compound & space group & case & functional & remark & result & experiment \\
\hline
IrNi5Zn4 & P4/mmm & (110) surface, 7.4 Å film & r2SCAN & - & surface energy σ 2.06 J/m2 & - \\
hexagonal HfMo2N3 & P6_322, #182 & neutral Mo vacancy (V_Mo) (site 2 of 2), 36 atoms per supercell & r2SCAN+D3(BJ) & - & density of states N(E) averaged over approximately EF ± 0.4 eV 0.371 states/eV per atom & - \\
rhombohedral O6Pb3Sn(11-20) & R-3, #148 & 11.9-Å-thick slab & HSE06 & - & surface energy σ 0.63 J/m2 & - \\
orthorhombic Ga5Ge(100) & Cmmm, #65 & 11.7-Å-thick slab & vdW-DF3-opt2 & doubtful & density of states N(E) averaged over approximately EF ± 0.2 eV 0.419 states/eV per atom & - \\
WAg & Cmme & - & r2SCAN+D3(BJ)-ATM & doubtful: it includes the strain energy of another functional's geometry & formation energy from the elements 0.37 eV atom⁻¹ & - \\
Fe3Pd4Ni & C2/m & Ru substituting for Fe (next to 4 Fe and 8 Pd), 1 in 12 & r2SCAN & - & lattice parameter a 5.404 Å; b 5.404 Å; cell length c 7.907 Å; ⟨d⟩ from the doped site to its 12 NNs 2.698 Å; change in average atomic volume 0.451 % & - \\
monoclinic InScSe3Zn(001) & P2_1/m, #11 & 9.7-Å-thick slab & N12 & - & calculated minimum direct energy gap 1.512 eV & - \\
ramsdellite titanium(IV) oxide & Pnma, #62 & substitutional Ag impurity at the Ti site (Ag_Ti), 1 of 8 replaced & HSE06 & - & calculated largest gap near EF 1.708 eV; calculated energy gap between occupied and unoccupied states 1.708 eV; M_tot per cell 1 μ_B; largest local magnetic moment (spin contribution) 0.495 μ_B & undoped TiO2 (phase not stated): band gap = 3.22 eV \\